Calculated properties

r²SCAN+rVV10 run on layered hexagonal (held flat) AlN with Mg on 25% of the cation sites and Zr on 25% of the cation sites, with the dopants confined to every second basal plane, stress-free, Al24Mg12Zr12N48 cell (remark: not checked against measurements) finished: cell length a = 3.497 Å, lattice parameter c = 4.387 Å
transition-state theory with Eckart tunneling on PW6B95-D3(BJ)//ωB97X-D3(BJ) run on SiCl3F + HCl → SiCl4 + HF (gas-phase protonolysis) (remark: the same calculation in ωB97M-V missed its lab check on rates) finished: log10 k_HPL at 100 °C (k in cm³/molecule/s) = -37.3, log10 k_HPL at 200 °C (k in cm³/molecule/s) = -32.2, log10 k_HPL at 300 °C (k in cm³/molecule/s) = -28.8, log10 k_HPL at 400 °C (k in cm³/molecule/s) = -26.4
optB88-vdW on rev-vdW-DF2 geometries run on pristine (110) facet of Ta, ordered monolayer of C6H6O (R-OH → RO* + ½ H2, R = phenyl), 5.21 molecules per nm², 2 per cell (remark: not checked against measurements) finished: per-molecule reaction energy ΔEr (from the uncoated surface and gaseous reactant, ΔEr < 0 favorable) = -2.46 eV
harmonic transition-state theory on RPBE//rev-vdW-DF2 run on the reaction Al(CH3CH(CH2)CH3)3* → Al(CH3CH(CH2)CH3)2* + CH3CH(CH2)CH3* on Al/Cu-terminated θ-CuAl2(101) finished: 300 °C reverse rate constant per site at unit coverages, log10(k/s⁻¹) = 2.9, common logarithm of the reaction probability per molecule striking the surface from the gas at 300 °C = -12.5
HSE run on bixbyite Y2O3, V_Y–Mg_Y pair, in the lowest form on its migration path (remark: the pair may not be bound; a rival form or path lies close; not checked against measurements) finished: defect relaxation volume in charge state -4 at EF = E_VBM = 11.0 Å3, Ω_rel for q = -4 with EF at the conduction-band minimum = -7.5 Å3
r²SCAN-D4/SMD//B3LYP-D4 run on HF + SiF3(PH2) → SiF4 + PH3 (in water), undissociated molecules at 1 mol/L in pure water, no explicit solvent (remark: checked against only a few measurements; the continuum hydrates HF too weakly) finished: Gibbs free energy of reaction at 25 °C = -105.2 kJ mol⁻¹
HISS run on zinc-blende InP (F-43m), Pt on In's site, net spin 2 μB at charge +1 and 3 μB at charge 0 (remark: the spin is unsure; such barriers missed their lab check, and real ones can be far lower) finished: ΔEb for electron capture, q = +1 (classical, from potential energy curves along the configuration coordinate) = 1.77 eV, Marcus barrier for electron capture in charge state +1 = 2.35 eV, Marcus barrier for hole capture in charge state 0 = 0.03 eV
PBEsol + SOC + Landauer transport run on Cl segregated to the Σ75 (3 -4 0)/(2 -11 10) asymmetric grain boundary (52.2°) in fcc Ir, lowest arrangement found, 3.61 solute atoms per nm² (remark: the same calculation in r2SCAN missed its lab check on pure metals' clean boundaries; the solute changed the boundary's structure; a lower structure may exist) finished: solute contribution to the specific grain boundary resistance = 0.151 fΩ m², area-normalized resistance = 0.762 fΩ m², R̄ (incident from (3 -4 0) grain) = 59.8 %, R̄ (incident from (2 -11 10) grain) = 59.3 %, ballistic Landauer conductance per unit area = 0.7817 ×10¹⁵ S/m²
GGA-PBEsol run on C54 TiSi2(001)/TaN(0001) (WC type, Ta-terminated) coincidence interface with Mn at a substitutional Si site, one solute atom per 1.38 nm², matched at 7:19 surface cells, rotated by 4.2°, TaN strained by -1.2% and -1.8%, with a the shortest axis and c the longest (remark: the same calculation in r2SCAN missed its lab check; an idealized interface, with no sites tried inside the TaN; may depend strongly on the coverage; the conductor would break within itself first) finished: Rice-Wang ΔW_sep per solute, solute retained on the cleaved TiSi2 surface (< 0 embrittling) = 0.36 eV
rev-vdW-DF2//r²SCAN+rVV10 run on amorphous HfOF2, reaction Hf* + F* + H2(g) → HfH* + HF(g) at a top Hf atom (originally bonded to 6 F), 1.39 nm² cell (remark: not checked against measurements; one site of one small amorphous model) finished: ΔE of ligand uptake = 2.12 eV
r²SCAN + T-matrix run on 3C-SiC (F-43m), Pt on C's site, charge +2 (remark: not checked against measurements; the defect's scattering is probably a little low; a charged defect's resonance can depend on the cell's size) finished: lowest resonant phonon-scattering frequency, sharp or broad, from the scattering phase shifts = 2.7 THz
LC-ωPBE-D3(BJ)/SMD//B3LYP-D4 run on Si–Cl bond-breaking reaction of Si(SiH3)3–Cl, a cluster model for Si following halogen-based etching, with OH⁻(aq), 2 further explicit waters, etchant at 1 mol/L, direct path with no adduct (remark: this method missed its lab check) finished: free energy of the pre-reaction complex with respect to the isolated reactants at 25 °C = 33.2 kJ mol⁻¹, Gibbs free energy change from the separated reactants to the product complex at 25 °C = -77.3 kJ mol⁻¹
HISS run on Si, Si_i–B_Si pair, net spin 0 μB at charge +1 and 1 μB at charge 0 (remark: one charge is never the lowest (negative U); the carrier changes its orbital on the way; such barriers missed their lab check, and real ones can be far lower) finished: classical thermal barrier for hole capture from the 1D configuration-coordinate model, starting charge state 0 = 0.36 eV
r²SCAN with half a core hole run on gallium zinc oxide (amorphous, 2 Ga per 1 Zn), O atom (neighbours Ga at 1.84 Å (which has 4 O), Ga at 1.86 Å (4 O), Zn at 1.96 Å (4 O)), defect-free, quenched sample 5, 1 eV broadening, energy scale calibrated to ZnO's measured peak (remark: not checked against measurements; a learned potential made the glass) finished: oxygen K-edge photoabsorption cross section at peak 1 of 2 = 1.38 Mb, cross section at the 2nd of 2 maxima in the O K-edge NEXAFS = 0.43 Mb
r²SCAN run on amorphous Ga-Zn oxide (Ga:Zn = 1:5), 12 non-hydroxyl O atoms (those within 4 Å of the defect) at interstitial H (charge +1; as a hydroxyl; nearest metals Zn at 2.3 Å, Zn at 2.3 Å, Zn at 2.4 Å, Zn at 2.6 Å and Zn at 2.9 Å) (remark: not checked against measurements; a learned potential made the glass; without the cell's charged background, about 0.2 eV higher per unit of positive charge) finished: initial-state ⟨EB(defect) − EB(no defect)⟩ for the O 1s level of the same atoms = 0.16 eV
LAK ΔSCF on r²SCAN geometries run on amorphous In-Ga-Zn oxide (In:Ga:Zn = 3:2:1), O atom (neighbours Ga at 1.83 Å (which has 4 O), Zn at 2.07 Å (5 O), In at 2.20 Å (6 O), Ga at 2.32 Å (5 O); 2.97 Å from the defect) at interstitial H (charge -1; as H on metal; nearest metals Ga at 1.6 Å, Ga at 2.9 Å, In at 3.0 Å, Zn at 3.5 Å and Ga at 3.5 Å) (remark: not checked against measurements; a learned potential made the glass; usually not the lowest form at this charge; without the cell's charged background, about 0.2 eV higher per unit of positive charge) finished: oxygen 1s core-level binding energy minus its mean value in the film without defects = -0.17 eV
optB88-vdW//rev-vdW-DF2 run on Si2H6* dissociation into SiH3SiH2* and H* on Si-terminated NiSi2(111) with 9.5 preadsorbed Cl atoms per nm², 1.15 nm² cell (remark: not checked against measurements; the surface itself rearranges; the layer rearranges into a higher form than its reference, and a lower one may exist) finished: energy change of the surface reaction, each species adsorbed on its own = 0.62 eV
optB88-vdW//rev-vdW-DF2 run on reaction Rh(hfac)(CO)2* → Rh(CF3C(O)CC(CF3)O)(CO)2* + H* on Rh(211) precovered with 5.6 O per nm², 1.78 nm² cell, hfac: hexafluoroacetylacetonate (remark: the same calculation in rev-vdW-DF2 missed its lab check on clean surfaces' barriers; it binds differently on the clean surface) finished: ETS(covered) − ETS(clean), both relative to the gas phase = 1.90 eV
r²SCAN on r²SCAN+rVV10 geometries run on F-terminated monoclinic HfO2(001) (7.6 bridging F/nm²), N atom (bonded to N, and to Hf of the surface) of intact adsorbed N2, coverage 0.95 per nm² (remark: one of several forms of this termination; the surface is metastable, as it has a lower form) finished: ground-state Bader charge of N = -0.17 e
optB86b-vdW run on SnSSe (S-Sn-Se from the bottom) on GaSe bilayer in AbbA BaC stacking, sites lettered from the bottom, anions in capitals, strained to a common lattice (remark: not checked against measurements) finished: electrostatic potential jump from the vacuum below to the vacuum above = 184.1 mV, ω_shear (rigid layers) = 15.0 1/cm, rigid-layer breathing mode frequency = 28.0 1/cm
optB86b-vdW on r²SCAN geometries run on NbC (No. 225), Re in solid solution, rich limits set by the pure elements or spontaneous vacancies, ignoring other compounds (remark: the same calculation in r2SCAN missed its lab check; this route is in doubt) finished: equilibrium activation energy for diffusion by the Nb vacancy mechanism, relative to its most stable site (Nb-rich limit) = 7.80 eV, equilibrium Ea for Nb-vacancy-assisted diffusion from the ground-state site, C-rich = 7.68 eV
r²SCAN+rVV10//rev-vdW-DF2 run on reaction Al(C2H5)2(dmap)* → Al(C2H5)(dmap)* + C2H5* on Al-terminated Ni2Al3(10-11), dmap: 1-dimethylamino-2-propoxide (remark: the same calculation in rev-vdW-DF2 missed its lab check; no saddle was found on the path) finished: peak energy of the proposed reaction pathway with respect to the adsorbed reactant = 0.40 eV, maximum energy along the proposed reaction path, relative to the gas-phase reactant = -1.66 eV
r²SCAN run on GaSb, O_Sb center, charge +1, atom: Ga with 1 O at 2.02 Å and 3 Sb at 2.67 to 2.75 Å, 2.0 Å from the defect finished: ground-state Bader charge of Ga = 0.66 e, shift in the QTAIM atomic charge of Ga from its value in the defect-free crystal = 0.35 e
HSE run on oxygen vacancy with an added hydrogen atom near the interface of amorphous Al2O3 deposited on β-Ga2O3(-201), 3.1 Å into the amorphous Al2O3 from interface 1 (remark: one site in one model; a lower structure may be missing; the passivant doesn't stay bonded at the defect; includes a wider rearrangement of the stack; its depth differs with its charge; not checked against measurements) finished: binding energy (positive if bound) relative to a free H atom (Fermi level at the VBM of β-Ga2O3) = 5.34 eV, binding energy (positive if bound) relative to a free H atom (Fermi level at mid-gap of β-Ga2O3) = 3.25 eV
r²SCAN+rVV10//rev-vdW-DF2 run on C2H5 adsorbed on Ru(0001) precovered with 11.8 F per nm², 1.02 nm² cell (remark: the same calculation in rev-vdW-DF2 missed its lab check on clean surfaces; the layer rearranges into a higher form than its reference, and a lower one may exist) finished: formation energy ΔEf with respect to gaseous CH4 and H2 = 1.50 eV, ΔΔE_ads vs. clean surface (positive = weaker binding) = 0.79 eV
r²SCAN+rVV10 run on (0001) surface of β-Si3N4 bearing 6.0 NH2 and 6.0 NH per square nanometer, band of the symmetric N-H stretch of NH2 bonded to Hf and Si (one mode per cell) at the reacting site after the step N-Hf(NH2)(NMe2)2* + NH3 → N-Hf(NH2)2(NMe2)* + HNMe2 (earlier: Hf(NMe2)4 binds at N-H and loses NMe2 as HNMe2, then NH3 replaces the grafted group's NMe2 with NH2, releasing HNMe2), 1.5 nm² cell (remark: such values missed their lab check in r2SCAN+rVV10; the product may have lower forms) finished: harmonic frequency ω = 3461 1/cm, anharmonic frequency (Morse estimate) = 3303 1/cm, harmonic wavenumber ν̃ of the deuterated analogue (D instead of H) = 2504 1/cm
HSE06 on r²SCAN geometries run on gallium zinc oxide (amorphous, 1 Ga per 1 Zn), Zn atom (bonded to 4 O at 1.91 to 2.14 Å), defect-free, quenched sample 8 (remark: such values missed their lab check; a learned potential made the glass) finished: C_Q(⁶⁷Zn) = 29.0 MHz
r²SCAN+rVV10 run on polar orthorhombic (Pca21) ZrO2 with Ba on 3.12% of the cation sites and Ta on 6.25% of the cation sites, stress-free, one quasi-random Zr29Ta2BaO64 cell, uniform polarization reversal through the tetragonal structure (remark: this method missed its lab check; real films switch at far lower fields) finished: intrinsic coercive field for forward switching, from the steepest slope of the energy path = 12.1 MV/cm, backward-switching intrinsic Ec, from the steepest gradient of the energy–polarization path = 9.0 MV/cm
r²SCAN+rVV10 run on OH-terminated α-cristobalite SiO2(101) with 4.9 single Si-OH groups per nm², band of the O-H stretch of weakly hydrogen-bonded OH bonded to Si (the highest in wavenumber of 3 such; 2 modes per cell) at the reacting site after the step Hf-O-H* + ZrCl4 → Hf-O-ZrCl3* + HCl (earlier: HfCl4 binds at O-H and loses Cl as HCl, then H2O replaces the grafted group's Cl with OH, releasing HCl (three times)), 1.6 nm² cell (remark: such values missed their lab check in r2SCAN+rVV10; the product may have lower forms) finished: harmonic vibrational frequency of the band's lowest mode = 3748 1/cm, harmonic wavenumber of the highest mode in the band = 3778 1/cm
r²SCAN run on rutile TiO2, Ta_Ti center, charge +1 finished: O Bader charge averaged over 6 atoms located 2.0 Å from the center of the defect = -1.20 e, Ti Bader charge averaged over 2 atoms located 3.0 Å from the center of the defect = 2.34 e, O Bader charge averaged over 6 atoms located 3.5 Å from the center of the defect = -1.17 e, Q_O (Bader, single atom at r = 3.6 Å from the defect centre) = -1.17 e, Q_Ti (Bader, single atom at r = 4.6 Å from the defect centre) = 2.34 e, O Bader charge averaged over 3 atoms located 4.6 Å from the center of the defect = -1.16 e
r²SCAN-D4/SMD//B3LYP-D4 run on acid-promoted Hf-O bond hydrolysis of Hf(OSiH3)2(OH)-OSiH3 by H3O⁺ in aqueous solution (cluster model of Hf silicate), 3 further explicit waters, etchant at 1 mol/L, hydrolysis (remark: this method missed its lab check; the metal has fewer neighbors than in many solids, so may react far more easily than its film; the metal may hold too few waters; ωB97M-V's barriers on metals are below measured ones; forms with a further bridge, which can be much lower, were left out) finished: ΔG‡(25 °C, largest rise from reactants or any earlier minimum) = 59.9 kJ mol⁻¹, lg(k/s⁻¹) per bond from Eyring theory at 25 °C and c(etchant) = 1 mol/L = 2.3
r²SCAN run on TaN (No. 225), free-standing [110] nanowire (d = 0.42 nm), 4 atoms per repeat, as Ta2N2, 300 K, current along the wire (remark: not checked against measurements; magnetic here, unlike the bulk, perhaps spuriously; another spin state competes; another spin state is nearly tied, and may conduct very differently) finished: Sharvin conductance at a Fermi-level offset of -0.2 eV = 2.04 G₀, Sharvin conductance at a Fermi-level offset of -0.1 eV = 1.87 G₀, Sharvin conductance at a Fermi-level offset of +0.1 eV = 1.98 G₀, Sharvin conductance at a Fermi-level offset of +0.2 eV = 1.53 G₀